{"formula": "hcp aluminum", "sg": "P6₃/mmc, #194", "case": "+3.6% shear strain between [1-100] and [0001]", "xc": "DFT (r2SCAN)", "remark": "without LO-TO splitting", "maximum zone-center phonon frequency (no LO-TO splitting) [cm-1]": 341}
{"formula": "BaBiO₆Sb", "sg": "P312, #149", "xc": "DFT (PBEsol)", "G_VRH [GPa]": 35.28, "Young's modulus E in the Hill approximation [GPa]": 92.69, "C11 [GPa]": 175.6, "C12 [GPa]": 91.31, "C13 [GPa]": 46.73}
{"formula": "CoGa₂Nb", "sg": "P4/mmm, #123", "case": "-3% uniaxial strain along [100], other dimensions held", "xc": "MACE-MPA-0 (machine-learned potential)", "E_strain [meV/atom]": 9.497, "stress along the uniaxial loading direction (positive for tension) [GPa]": -7.596}
{"formula": "Ba₂FO₃Sc", "sg": "P4/nmm, #129", "xc": "HSEsol", "V/N [Å3/atom]": 16.2}